[r2SCAN meta-GGA] Pt2Si in I4/mmm, Pt(4f) photoemission peak, reference: platinum, in space group 225: core-level binding energy referenced to the Fermi level = 72.43 eV, binding energy shift ΔEB = 1.36 eV, core-level binding energy shift due to initial-state effects = 0.76 eV, final-state contribution to the CLS = 0.60 eV
[r2SCAN meta-GGA] ZnTi2N in R-3m, Zn(2p) photoemission peak, reference: zinc, in space group 194: core-level binding energy referenced to the Fermi level = 1021.08 eV, binding energy shift ΔEB = -0.72 eV, core-level binding energy shift due to initial-state effects = -0.59 eV, final-state contribution to the CLS = -0.13 eV
[r2SCAN meta-GGA] Cu3Si in I4/mmm, Si(2p) photoemission peak, reference: silicon, in space group 227: core-level binding energy referenced to the Fermi level = 99.64 eV, binding energy shift ΔEB = 0.85 eV, core-level binding energy shift due to initial-state effects = 1.37 eV, final-state contribution to the CLS = -0.53 eV
[r2SCAN meta-GGA] Al12Mn in Im-3, Mn(2p) photoemission peak, reference: ferromagnetic MnP, in space group 62: core-level binding energy referenced to the Fermi level = 638.37 eV, binding energy shift ΔEB = -0.33 eV, core-level binding energy shift due to initial-state effects = -0.44 eV, final-state contribution to the CLS = 0.11 eV